* In3Se2S [C2/m], neutral Se-on-S antisite, 36-atom cell, from the pure elements: MACE-MPA-0+D3(BJ) (machine-learned potential) formation enthalpy 0.16 eV
* Sc3RhAu2 [P4/mmm], neutral Au_Rh defect, 24-atom cell, from the pure elements: SCAN+rVV10 (remark: doubtful: it includes the strain energy of another functional's geometry) formation enthalpy 0.15 eV
* ZrTi3N [Pm-3m], neutral V_N defect, 35-atom cell, from the pure elements: PET-OMat-S (machine-learned potential) formation enthalpy 3.86 eV
* ordered HfSe1.25Te0.75 [Pm], neutral Te_i defect, 24-atom cell, from the pure elements: r²SCAN+D3(BJ)+SOC (remark: doubtful: it includes the strain energy of another functional's geometry) formation enthalpy 2.73 eV
* In6GaN2As5 [R3m], neutral As vacancy (site 2 of 5), 42-atom cell, from the pure elements: PBEsol formation enthalpy 1.30 eV
* La2Ir3NiP4 [P-4m2], neutral V_Ir defect (5-fold site), 40-atom cell, from the pure elements: PBEsol formation enthalpy 2.17 eV
* Na3POS3 [Cmc21], neutral H_i defect, 32-atom cell, from the pure elements: PBEsol formation enthalpy 1.65 eV
* Ba4NiO6 [R-3c], neutral V_O defect, 44-atom cell, from the pure elements: r2SCAN formation enthalpy 1.68 eV
* ordered In0.5Al0.5Sb [Pm], neutral Al_i defect, 48-atom cell, from the pure elements: r2SCAN (remark: doubtful) formation enthalpy 2.41 eV
* Ti3Pd4Al [Pmma], neutral V_Ti defect (site 3 of 3), 32-atom cell, from the pure elements: r2SCAN formation enthalpy 1.22 eV
* Sc3ZrO6 [P21/m], neutral O vacancy (site 4 of 6), 40-atom cell, from the pure elements: r2SCAN formation enthalpy 6.39 eV
* CrRh6Ga [P4/mmm], neutral Cr_Ga defect, 32-atom cell, from the pure elements: PET-OMat-S (machine-learned potential) formation enthalpy 0.77 eV